crystal, space group, system, method, remark, result
clean Si0.75Ge0.25(001)-2×1, -, "band of the symmetric Si-H stretch of SiH2 bonded to Si (one mode per cell) at the reacting site after the step Si2H6(g) → Si2H5* + H* (at the two atoms of one dimer (bare Si and bare Si)), A_cell = 2.4 nm²", rev-vdW-DF2, not checked against measurements; the product may have lower forms, "infrared intensity I⊥ (per cell, field perpendicular to the surface plane) 4.4 km/mol"
amorphous Ta2O5 with 4.7 OH per nm², -, "tetrakis(dimethylamido)hafnium adsorbed on a full inhibitor layer of trimethoxy(propyl)silane (bound by Si(nPr)(OMe)3 + H* → SiC5H13O2* + CH4O; 1.6 per nm²), 1.27 nm² cell", ωB97M-V//r2SCAN+rVV10, not checked against measurements; one patch of a glass that a learned potential made; the slab has a lower form, non-dissociative adsorption energy (negative if bound) -0.98 eV
F on O's site in amorphous In-Ga-Zn oxide (In:Ga:Zn = 3:2:1), -, "at an O site originally bonded to Ga at 1.88 Å, Zn at 2.15 Å, In at 2.17 Å, Ga at 2.25 Å, Fermi level at the conduction band minimum, against ½F2 and ½O2", HSE06, a learned potential made the glass; not checked against measurements; one site in one model, "defect formation energy, q = +1 -0.96 eV; defect formation energy, q = -1 -0.14 eV"
reaction NO* → N* + O* on Mo/N-terminated β-Mo2N(001), -, -, r2SCAN+rVV10//rev-vdW-DF2, not checked against measurements, ΔE_rxn (species adsorbed separately) -1.83 eV
gaseous NiF, -, name: nickel monofluoride, CCSD(T)//ωB97X-D3(BJ), not checked against measurements; a ground state's spin is unsure; an electronic state is unsure, adiabatic EA 1.41 eV
trigonally bonded (sp²) a-BN, -, "reaction B-N + NH3 → B-NH2 + H-N of one molecule with one B-N bond, for cleavage of one 1.48 Å bond selected for a low transition-state energy, where the attacked B has 3 N neighbors and the departing N has 3 B neighbors, with angles of 102° and 143° to the bond at that N", r2SCAN+rVV10, this method missed its lab check on reaction energies; the glass is a bond-switching model; other bonds change too, "reaction energy ΔE referenced to the isolated molecule and the bare glass, negative if favorable -2.57 eV"
gaseous HfMeF, -, name: fluoro(methyl)hafnium, B2GP-PLYP-D3(BJ)//ωB97X-D3(BJ), not checked against measurements; the spin-orbit correction may lower a closed shell slightly too much, vertical IE 7.11 eV; IP_ad 6.90 eV; E(neutral) − E(anion) with both at the neutral equilibrium geometry 0.46 eV; adiabatic EA 0.54 eV
sublimation Al2(dmap)2(Me)4(s) → Al2(dmap)2(Me)4(g), -, "hypothetical molecular crystal isostructural with the In analogue, space group P21/c, 4 f.u. per primitive cell, ordered approximation to a disordered crystal", r2SCAN-D4//rev-vdW-DF2, the same calculation in rev-vdW-DF2 missed its lab check on differences between like compounds, "energy of sublimation in the static-lattice approximation 112.0 kJ/mol; sublimation enthalpy at 298 K, estimated as the static lattice energy magnitude minus 2RT 107.0 kJ/mol; D4 vdW part of the vibrationless sublimation energy 72.9 kJ/mol"
aqueous [AuBr2(H2O)2]⁺, -, "square planar, singlet", ωB97M-V/SMD//B3LYP-D4 with 12 explicit outer waters, -, total IAO charge on the outer water molecules 0.48 e
gas-phase dissociative ionization e⁻ + Zn(SMe)2 → Zn(SMe) + SMe⁺ + 2 e⁻, -, -, ωB97M-V//ωB97X-D3(BJ), not checked against measurements, thermochemical threshold at 0 K 12.48 eV
tetragonal perovskite TiPbO3, -, substitutional Bi impurity at the Pb site (Bi_Pb), r2SCAN with HSE06 band edges + a polaron self-interaction correction, "spin-orbit coupling matters here, and is left out; the host's gap is unsure; this method missed its lab check", trap level Et − Ev (+/0) 2.96 eV; trap depth Ec − Et (+/0) 0.10 eV
hexagonal AlV2C, P6_3/mmc, substitutional Si impurity at the Al site (Si_Al), optB86b-vdW on r2SCAN geometries, not checked against measurements, "defect formation energy of dissolved Si, chemical potentials fixed by bulk Si and bulk Al -0.07 eV"
Ir(cyclo[C(CHCH3)CHCHCHCH]) adspecies on the (211) surface of iridium, -, -, rev-vdW-DF2, this method missed its lab check, "formation energy relative to Ir(s), CH4(g) and H2(g) 4.42 eV"
w-Al0.75Sc0.25N:B with B at 12.5% of cation sites, -, "cell and ions relaxed to zero stress, one Al30Sc12B6N48 SQS cell, single ferroelectric domain", r2SCAN+rVV10, -, clamped-ion contribution to the piezoelectric constant e33 -0.49 C/m²; internal-strain part of the piezoelectric stress constant e33 3.26 C/m²; clamped-ion elastic constant C33 420 GPa
Si, -, "Sn-Na pair (Sn_Si–Na_i), charge +1, atom: Si with 3 Si at 2.31 to 2.42 Å, 1 Na at 2.54 Å and 1 Sn at 2.62 Å, 2.5 Å from the defect", r2SCAN ΔSCF, such values missed their lab check; one k-point can split like atoms by about 0.3 eV; the frozen core may make Si's shifts 10 to 20% too large, Si 2p core-level shift (CLS) referenced to the ideal bulk crystal 0.33 eV; initial-state Si 2p binding-energy shift with respect to the pristine crystal 0.43 eV; ΔEB(Si 2p) due to final-state effects (vs. the pristine host) -0.10 eV
"dissociative electron ionisation of isolated Pb(OH) (products: Pb⁺, OH, 2 e⁻)", -, -, B2GP-PLYP-D3(BJ)//ωB97X-D3(BJ), not checked against measurements, thermochemical threshold at 0 K 9.81 eV
amorphous InGaZnO4 of low density (5.24 g/cm³), -, O atom (of those within 4 Å) whose 1s level changes most at an O vacancy holding one H (charge -1; with two electrons trapped on metals), LAK on r2SCAN geometries, such values missed their lab check; a learned potential made the glass; some sites may ionize in a larger cell; some sites include a lasting rearrangement of the glass; most sites are probably less stable than at charge +1, "mean magnitude of the ¹⁷O quadrupolar coupling constant C_Q over 24 sites 3.51 MHz; minimum magnitude of the ¹⁷O quadrupolar coupling constant C_Q over 24 sites 1.43 MHz; maximum magnitude of the ¹⁷O quadrupolar coupling constant C_Q over 24 sites 5.12 MHz; ¹⁷O C_Q magnitude std. dev. (1σ, 24 sites) 1.08 MHz; ¹⁷O C_Q magnitude (mean of the 3 sites with 2 Ga and 1 Zn neighbors) 4.30 MHz; ¹⁷O C_Q magnitude (mean of the 3 sites with 2 In and 1 Ga neighbors) 4.41 MHz"
Si4O5N2 on Si(001), -, "Si atom (bonded to 2 O at 1.61 to 1.62 Å, 1 N at 1.83 Å and 1 Si at 2.33 Å; 2.3 Å from the defect's centre; 0.9 Å into the amorphous Si4O5N2 from the interface) at interstitial H (charge +1; 1.7 Å into the amorphous Si4O5N2 from the interface) in a stack", HSE06 ΔSCF, atoms' shifts narrowly missed their lab check; one small model of the interface; the frozen core made Si's shifts 12% too large in test molecules; includes this model's interface dipole, Si 2p core-level binding-energy shift ΔEB from the average peak position inside the pristine silicon 3.12 eV
the reaction SiCl3N(CH3)2* → N(CH3)2* + SiCl3* on Si-terminated tetragonal WSi2(112), -, -, optB88-vdW//rev-vdW-DF2, "the same calculation in rev-vdW-DF2 missed its lab check; only an estimate, as no saddle converged", energy barrier for the surface reaction from the adsorbed initial state 1.25 eV; TS energy vs. gas-phase reactant 0.20 eV
F occupying the oxygen site in a-In2O3, -, "O site, originally CN = 4 with r(O–In) = 2.17, 2.18, 2.29, 2.37 Å", DD-PBE0, a learned potential made the glass; not checked against measurements; one site in one model, "energy of the oxygen vacancy filling reaction with half a molecule of F2 (defect charge +2 unfilled and +1 filled, Fermi level at the conduction band minimum, negative if favoured) -3.76 eV"
gaseous Co(MeCp)H, -, name: hydrido(methylcyclopentadienyl)cobalt, binary-encounter-Bethe (BEB) theory on Hartree-Fock orbitals with an ωB97M-V threshold, not checked against measurements; its ionization threshold is unsure; Hartree-Fock's electronic state may differ from DFT's, peak value of the total electron ionisation cross-section Q_ion 16.2 Å²; electron ionization (EI) cross-section peak energy 77 eV
one extra In atom in organosilicate glass (SiCOH) with a 1:1 methyl:Si ratio, -, "charge state q = 0, lowest-energy site per supercell, averaged over supercells", r2SCAN, the glass is a bond-switching model, net Bader charge of In 0.18 e; net magnetic moment (spin) 1 Bohr magnetons
elementary step CCHC* + * → CHC* + C* on Co(0001), -, -, harmonic transition-state theory on optB88-vdW//rev-vdW-DF2, "the same calculation in rev-vdW-DF2 missed its lab check on barriers; the barrier may be too low, as DFT didn't follow the whole path", "log10 of the forward rate coefficient in s⁻¹ at 200 °C 2.1; log10 of the forward rate coefficient in s⁻¹ at 300 °C 4.1; log10 of the forward rate coefficient in s⁻¹ at 400 °C 5.5; log10 of the reverse rate constant in s⁻¹ at 300 °C, per site at unit coverages 4.5"
two-dimensional CuInP2S6 monolayer of the CuInP2S6 type, -, "ε_biaxial = +4%, optimized from a polar input structure, P along +z", PBEsol, not checked against measurements, E_VBM − E_vac (top side) -5.945 eV; conduction band edge Ec relative to the vacuum level on the upper side -4.645 eV
solution-phase reaction SiF(OSiH3)3 + NH3 → SiF(NH2)(OSiH3)2 + SiH3(OH) (solvent: water), -, "1 molar in pure water, molecules treated as undissociated, explicit solvent omitted", ωB97M-V/C-PCM//B3LYP-D4, checked against only a few measurements, reaction free energy at 25 °C 50.0 kJ/mol
α-AlF3(01-12) with a single AlF3 ad-unit, -, "reaction Al* + 3 F* + 3 HCl(g) → AlCl3(g) + 3 HF(g) at the added Al atom (originally bonded to 5 F), A = 1.92 nm² per surface cell", r2SCAN+rVV10, this method missed its lab check on which materials etch, ΔE_overall per atom removed 4.18 eV
"SiC (polytype 3C, space group F-43m, dopant Al, Si-site dopant occupancy 3.7%, concentration 1.8×10²¹ cm⁻³)", -, "periodic dopants in the neutral charge state, lattice vectors of the r2SCAN-relaxed undoped host, spin-orbit effects omitted", TASK on r2SCAN geometries, the same calculation in HSE06 missed its lab check, calculated bandgap shift of the undoped host with the same number of holes and a uniform compensating background 0.049 eV; optical mass m_opt with the acceptors replaced by host atoms and jellium at the same hole count 0.682 m_0; unscreened intraband plasma energy ħω_p of the undoped host cell charged with an equal number of holes in jellium 1.90 eV
V_O defect in the interface region of a-HfO2 on a-InGaZnO4, -, 1.1 Å from interface 1 on the amorphous HfO2 side, HSE06, one site in one model; one charge is only metastable; a nearby site is lower; a lower state of another sort isn't counted; a lower structure may be missing; this method missed its lab check, "ε(+2/+1) − E_VBM, a-InGaZnO4 3.40 eV"
anatase-phase TiO2 in which 1 Er and 1 Ta replace Ti atoms in a cell of 8 formula units, -, "space group P1, fully optimized lattice, most stable atomic arrangement found", PBEsol, not checked against measurements, lowest zone-center optical phonon frequency of the 24-atom cell without LO-TO splitting 45 cm-1; highest zone-centre optical phonon frequency in the 24-atom cell without LO-TO splitting 902 cm-1
(101) surface of α-cristobalite SiO2 with a single-silanol density of 4.9 nm⁻², -, "C atom (in a molecule with no bond to the surface; bonded to 2 H and 2 C; one of 2 alike) of intact adsorbed trimethyl(pyrrolidino)silane, adsorbed at an areal density of 0.61/nm²", HSE06 ΔSCF on r2SCAN+rVV10 geometries, "its lab check passed, but had no case like this", "C 1s core ionization energy (relative to the vacuum level of the surface with no adsorbate, calibrated using one experimental peak) 290.40 eV"
gas-phase dissociative ionization e⁻ + GaF3(OMe2) → GaF2(OMe2)⁺ + F + 2 e⁻, -, -, B2GP-PLYP-D3(BJ)//ωB97X-D3(BJ), not checked against measurements, thermochemical threshold at 0 K 12.57 eV
monoclinic Ga2O3, -, "substitutional vanadium impurity at the Ga site, 4i lattice site, nearest-neighbour shell of 6 O atoms, mean separation 2.00 Å", r2SCAN with HSE06 band edges, such peaks were too low in GaN; this method missed its lab check on levels, "free-to-bound emission peak (radiative hole capture, initial q = 0) 1.82 eV"